Computed values

According to DFT-r2SCAN, a silicon dangling bond back-bonded to three silicon atoms near the interface of Al2O3 with Si(001) (0.6 Å from the bottom Al2O3/Si(001) interface (interface 2), on the Si side) (remark: one site in one model; the same calculation in HSE06 failed its lab check) has a defect level (0/-1) above E_V of silicon of 0.50 eV.

According to TASK, oxygen vacancy near the SiO2/Si(110) interface (at a depth of 4.7 Å in amorphous SiO2 from interface 2, 2-fold coordinated by Si) (remark: one site in one model; one charge is only metastable; the same calculation in HSE06 missed its lab check) has a defect level (+2/0) above E_V of silicon of -1.31 eV and a defect level (+1/0) above E_V of silicon of -2.87 eV.